First-principles data

Within PBEsol on HSE06 geometries, a complex of Mn on the Ga site and As on the N site (Mn$_\text{Ga}$–As$_\text{N}$) in hexagonal gallium(III) nitride (charge +1, spin 3/2, about Cs symmetry, nucleus: Ga with 4 N at 1.92 to 1.98 Å, 2.88 Å from the atom with the most spin) (remark: the isotropic part lacks core polarization) is found to have a ⁶⁹Ga isotropic hyperfine coupling of 19.5 MHz and a Ga-69 dipolar hyperfine constant A$_{dip}$ (A∥ = A$_{iso}$ + 2A_dip) of 1.25 MHz.
Interstitial C in β-Ga2O3 [C2/m] (charge +1, spin 1/2, about C1 symmetry, nucleus: Ga with 6 O at 1.92 to 2.14 Å, 4.58 Å from the atom with the most spin) was studied in r2SCAN on HSE06 geometries (remark: this charge is never the stable one; the isotropic part lacks core polarization; in a test radical the isotropic part was over 25% off the all-electron value), where its ⁶⁹Ga isotropic hyperfine coupling equals 62.5 MHz and its Ga-69 dipolar hyperfine constant A$_{dip}$ (A∥ = A$_{iso}$ + 2A_dip) equals 1.90 MHz.